Calculated properties

| Crystal | Space group | Case | Method | Remark | Result |
|---|---|---|---|---|---|
| NbSi2 | P6222 | Rh migration by the vacancy mechanism, on Si's site, paired with a vacancy of Si | PBEsol on r²SCAN geometries | not checked against measurements | E<sub>b</sub>(solute–vacancy), with E<sub>b</sub> > 0 for attraction 0.57 eV |
| amorphous Al2O3 with 7.2 F per nm² | - | C atom (bonded to 3 H and Si; C-Si 1.87 Å) of intact adsorbed SiMe2(NMe2)2, coverage 0.90 per nm² | r²SCAN ΔSCF on r²SCAN+rVV10 geometries | not checked against measurements; one small patch, and a learned potential made the glass; the surface is metastable, as it has a lower form | carbon 1s core-level shift (CLS) vs. the C atom with 3 H and one Si as nearest neighbours in the free SiMe2(NMe2)2 molecule 2.14 eV; C 1s XPS binding energy shift due to initial-state effects, relative to C attached to 3 H and Si in bis(dimethylamino)dimethylsilane (BDMADMS) vapor 2.81 eV; ΔE<sub>final</sub>(C 1s) (screening part of the BE shift, vs C bonded to 3 H and Si in gas-phase SiMe2(NMe2)2) -0.67 eV |
| solution-phase oxidation by HO<sub>2</sub>⁻ of the Ge–Si linkage in Ge(SiH<sub>3</sub>)F<sub>2</sub>–SiH<sub>3</sub> (a cluster mimicking SiGe, with water as solvent) | - | stepwise oxidation mechanism, 3 additional explicit waters, etchant concentration 1 mol/L | PBE0-D3(BJ)/SMD//B3LYP-D4 | this method missed its lab check; the change with temperature is unreliable; rough, as its top isn't a saddle; ωB97M-V's barriers for Ge and SiGe are far above those from measured etch rates | common logarithm of the transition-state theory (TST) rate per bond per second in 1 molar etchant at 80 °C 4.4 |
| amorphous Ga-Zn oxide (Ga:Zn = 1:5) | - | O atom (bonded to 1 Ga and 2 Zn at 1.82 to 1.97 Å) (the lower in coupling of 2 such), defect-free, quenched sample 4 | DFT-r2SCAN | such values missed their lab check; a learned potential made the glass | electric quadrupole coupling constant C_Q of the O-17 nucleus 4.04 MHz; quadrupolar asymmetry parameter η<sub>Q</sub> 0.16 |
| sulfur vacancy with an added hydrogen atom near the interface of amorphous HfO<sub>2</sub> deposited on monolayer MoS<sub>2</sub> | - | interface 1, 1.5 Å deep in the monolayer MoS<sub>2</sub> | HISS | one site in one model; shallow levels aren't counted; the passivant doesn't stay bonded at the defect; its depth differs with its charge; a broken-symmetry spin state | stable charge q (E<sub>F</sub> at the ML MoS<sub>2</sub> VBM) 1 e; energetically most favourable defect charge with the Fermi level at the CB edge of a single MoS<sub>2</sub> layer 0.00 e |
| (0001) slab in vacuum with 6 cation layers cleaved from bulk wurtzite ZnO (space group P6_3mc) | - | 2×2 slab, positive and negative faces covered with OH⁻ and H⁺, respectively, at 1 per 36 Å² each | LDA on r²SCAN+rVV10 geometries | not checked against measurements; unsure, as the film's gap is nearly or fully closed in r2SCAN+rVV10; includes the effect of the field from its faces' net charge; the bare film is only metastable | adsorption energy ΔE<sub>ads</sub> of H<sub>2</sub>O on the bare slab, normalized per pair of surface charges added (negative if stabilizing) -3.202 eV |
| amorphous In-Ga oxide (In:Ga = 2:1) | - | O atom (of those within 4 Å) whose 1s level changes most at an O vacancy holding one H (charge +1) | LAK ΔSCF on r²SCAN geometries | not checked against measurements; a learned potential made the glass; without the cell's charged background, about 0.2 eV higher per unit of positive charge; some sites aren't minima in HSE06; some sites include a lasting rearrangement of the glass | mean shift in O 1s core-electron binding energy (ΔCEBE) across 24 sites, measured from the oxygen average in the defect-free film 0.15 eV; O 1s BE shift vs. the defect-free film's O mean (lowest of 24 sites) -0.59 eV; shift in O 1s core-electron binding energy (ΔCEBE) from the O average of the film without defects, maximum of 24 sites 0.69 eV; mean core-level binding-energy shift ΔE<sub>B</sub> of O 1s (5 sites bonded to 2 In and 1 Ga, zero at the O average of the defect-free film) -0.07 eV; mean core-level binding-energy shift ΔE<sub>B</sub> of O 1s (3 sites bonded to 2 In and 2 Ga, zero at the O average of the defect-free film) 0.37 eV; mean core-level binding-energy shift ΔE<sub>B</sub> of O 1s (8 sites bonded to 3 In and 1 Ga, zero at the O average of the defect-free film) 0.34 eV |
| slab model of the monoclinic Hf<sub>0.5</sub>Zr<sub>0.5</sub>O<sub>2</sub> (-111) surface (P21/c, free-standing, 3 cation layers) | - | hafnium planes alternating with zirconium planes, each surface having 4 oxygen atom(s) per 44 Å² cell replaced with 2 fluorine atoms apiece | HSE06 on r²SCAN+rVV10 geometries | this method missed its lab check; the k-mesh can miss a band edge | bulk-referenced IP of the surface with the higher vacuum energy 10.44 eV; ionization energy from the bulk VBM at the surface with the lower vacuum level 10.42 eV |
| the reaction SiH(CH3)3* → SiH(CH3)2* + CH3* on Ir(111) precovered with 11.6 F per nm² | - | 1.03 nm² cell | r²SCAN+rVV10//rev-vdW-DF2 | the same calculation in rev-vdW-DF2 missed its lab check on clean surfaces' barriers; only an estimate, as no saddle converged; the clean surface's value is doubtful; it binds differently on the clean surface | E<sub>TS</sub>(covered) − E<sub>TS</sub>(clean), both relative to the gas phase -2.61 eV |
| rutile stannic oxide | - | Tc<sub>Sn</sub>, charge 0, spin 3/2, about D2h symmetry, nucleus: Sn with 6 O at 2.06 to 2.07 Å, 3.71 Å from the atom with the most spin, mean of 4 alike, the higher in isotropic coupling's size of 2 such | DFT-HSE06 | the isotropic part lacks core polarization | smallest-magnitude principal value of the ¹¹⁹Sn hyperfine tensor -33.3 MHz; intermediate-magnitude principal value of the ¹¹⁹Sn hyperfine tensor -33.6 MHz; tin-119 hyperfine tensor eigenvalue with the largest absolute value -37.7 MHz |
| Mg_Cu in a-Cu<sub>50</sub>Zr<sub>50</sub> | - | averaged over sites | PBEsol on r²SCAN geometries | not checked against measurements; a learned potential made the glass | formation energy of the substitutional atom, bulk Mg and Cu references 1.10 eV |
| interstitial H near the interface of Si2N2O on Si(001) | - | 0.4 Å into the amorphous Si2N2O from interface 2, bonded to 1 N at charge +1, bonded to 1 N at charge -1, Fermi level at the VBM of Si, against H2 molecules | DFT-HSE06 | one site in one model; the H stays a proton, with its electrons on the stack's own atoms; not checked against measurements | ΔE<sub>f</sub>, charge state 0 0.63 eV; ΔE<sub>f</sub>, charge state -1 1.53 eV |
| ordered GeSe<sub>0.75</sub>S<sub>0.25</sub> | P-1, no. 2 | Sb<sub>Ge</sub>, chemically ordered alloy, 2i lattice site, coordination shell of 1 S and 2 Se with mean radius 2.53 Å | DD-RSH-CAM | - | distance between Sb and its nearest neighbor S in the +1 charge state 2.50 Å; distance of the Sb atom from the lattice site, charge +1 0.05 Å; distance between Sb and its nearest neighbor Se in the -1 charge state 2.66 Å; distance of the Sb atom from the lattice site, charge -1 0.42 Å |
| Ru(0001), with a quarter layer of O in hcp hollows (2×2) | - | band of the C-H stretch of CH3 bonded to N (the 4th highest in wavenumber of 4 such; one mode per cell) at the reacting site after the step Hf(NMe2)4 → Hf(NMe2)3* + NMe2*, 1.0 nm² surface cell | DFT-PBEsol | not checked against measurements; the product may have lower forms | infrared intensity I<sub>⊥</sub> (per cell, field perpendicular to the surface plane) 1.2 km/mol |
| β-gallia | - | Ag<sub>Ga</sub>, charge +1, spin 1/2, on the Ga site with 6 O at a mean 2.00 Å, about C1 symmetry, nucleus: Ga with 6 O at 1.91 to 2.13 Å, 1.95 Å from the atom with the most spin | PBEsol on HSE06 geometries | the isotropic part lacks core polarization | Fermi contact term for ⁶⁹Ga -34.8 MHz; ⁶⁹Ga anisotropic hyperfine parameter b (A∥ = a + 2b) 0.90 MHz |
| silicon-I | - | (Sb<sub>Si</sub>–Te<sub>Si</sub>) defect complex, total magnetic moment 1 μB for q = +2 and 0 μB for q = +1 | HISS + one-dimensional multiphonon theory with HSE06 coupling | it has rearranged away from the named sites; the pair isn't bound at some charges; one vibration describes it poorly; such values missed their lab check badly, and real capture can be far faster | hole capture cross section by direct multiphonon emission at room temperature for the defect in charge state +1 1.4e-16 cm² |
| otherwise H-covered InN(0001) | - | reaction Cl* → Cl(g) (desorption of a radical) at a surface In atom, H on three top atoms in four, a neighbouring In bears H, 1.30 nm² cell | r²SCAN+rVV10 | not checked against measurements | reaction energy for desorption 3.76 eV |
| Zn diffusion along the Σ11 (113)[1-10] symmetric tilt grain boundary in fcc Rh | - | - | DFT-PBEsol | the same calculation in r2SCAN missed its lab check | E<sub>seg</sub> relative to the most stable bulk Rh site (negative = bound) -0.15 eV |
| iron cluster containing 3 atoms, supported on titanium(0001) | - | putative global minimum, unreacted with the surface | r²SCAN+rVV10 | this method missed its lab check; rests on an intact structure that is metastable against reacting with the surface; the slab's magnetism may be an artefact; its magnetic state differs between methods | energy gain per atom on clustering of isolated adatoms (positive if clustering is favorable) 0.35 eV; detachment energy of one atom to an isolated adatom 0.62 eV; energy per atom relative to the bulk metal 0.63 eV; mean adsorption energy per atom relative to free atoms (positive = exothermic) 4.26 eV |
| amorphous GeSe2 | - | reaction Ge-Se + HBr → Ge-Br + H-Se of one molecule with one Ge-Se bond, at one 2.51 Å bond picked as typical, with the attacked Ge bonded to 3 Se and 1 Ge, and the leaving Se to 3 Ge at angles of 105° and 111° to the bond, with the molecule beside it, before it reacts | r²SCAN+rVV10 | a learned potential made the glass | r(Ge_attacked–Se_leaving) 2.50 Å; Ge–Br distance (attacked atom to the molecule's Br) 3.84 Å; distance of the transferred hydrogen atom from the molecule's bromine atom 1.50 Å; distance d(Se–H) between the leaving and transferred atoms 3.33 Å |
| wurtzite-structure GaN containing 4.17 at.% beryllium and 4.17 at.% zirconium relative to total cations | - | 0 GPa, Ga<sub>44</sub>Be<sub>2</sub>Zr<sub>2</sub>N<sub>48</sub> quasirandom supercell, single configuration | r²SCAN+rVV10 | - | average Born effective charge of Ga perpendicular to the c axis 2.64 e; mean Z*<sub>zz</sub> of Ga (z ∥ c) 2.78 e; average Born effective charge of Be perpendicular to the c axis 1.88 e; mean Z*<sub>zz</sub> of Be (z ∥ c) 1.95 e; average Born effective charge of Zr perpendicular to the c axis 3.71 e; mean Z*<sub>zz</sub> of Zr (z ∥ c) 4.19 e |
| the reaction Ti(CH3)Cl3* → Ti(CH2)Cl3* + H* on Si-terminated C54-TiSi2(111) precovered with 8.8 Si per nm² | - | 1.36 nm² cell | harmonic transition-state theory on RPBE//rev-vdW-DF2 | only an estimate, as no saddle converged; may be too fast, as any rise to the separated fragments isn't counted | log10 of the reactive uptake coefficient per gas-surface collision at T = 300 °C -17.5 |
| bilayer of GaSe-type GaInSe2 (Se-In-Ga-Se from the bottom) on ZrSe2 in AbC AccA stacking | - | atomic planes listed from the bottom, A/B/C for anions, layers strained to share one in-plane unit cell | DFT (LDA) | not checked against measurements | interlayer gap Δz between the interfacial atomic planes 2.896 Å; ΔV (top vacuum − bottom vacuum) 347.1 mV; interlayer shear frequency ω<sub>S</sub> in the rigid-layer model 15.2 cm⁻¹; rigid-layer breathing mode frequency 31.8 cm⁻¹ |
| nitrogen on the oxygen site near the interface of a-HfO<sub>2</sub> on a-SiO<sub>2</sub> | - | 1.3 Å into the amorphous HfO2 from interface 1, at a site bonded to 3 Hf, Fermi level at the VBM of amorphous HfO2, against N2 molecules and O2 molecules | HISS | one site in one model; a nearby site is lower; a lower state of another sort isn't counted; includes a wider rearrangement of the stack; not converged with the cell's size; not checked against measurements | ΔE<sub>f</sub>, charge state +4 -3.95 eV |